DFT results

When the (111) surface of Co3Mn in Pm-3m, #221 (5.9 Å film) is calculated with GGA-PBEsol (remark: doubtful), the γ_surf is 2.87 J/m².

We ran GGA-PBE on the (11-20) surface of TiTaAlC in P-3m1, #164 (7.7 Å film) and found that its γ_surf is 2.64 J/m².

When the (110) surface of CoAgAl2 in P4mm, #99 (9.0 Å film) is calculated with GGA-PBEsol, the γ_surf is 1.25 J/m².

When the (110) surface of ordered Hf0.5Zr0.5C in P4/mmm, #123 (4.6 Å film) is calculated with GGA-PBEsol, the γ_surf is 1.98 J/m².

We ran GGA-PBE on the (010) surface of ordered Sb2Se1.5Te1.5 in C2/m, #12 (8.3 Å film) (remark: doubtful: it includes the strain energy of another functional's geometry) and found that its γ_surf is 0.26 J/m².

We ran GGA-PBE on the (0001) surface of β-MoSi2 in P6222 (8.8 Å film) and found that its γ_surf is 2.03 J/m².

We ran GGA-PBE on the (001) surface of rock-salt lead(II) telluride (6.6 Å film) and found that its γ_surf is 0.11 J/m².

We ran r²SCAN on the (11-20) surface of Li2NbBiO6 in R-3, #148 (10.5 Å film) (remark: doubtful: it includes the strain energy of another functional's geometry) and found that its γ_surf is 1.08 J/m².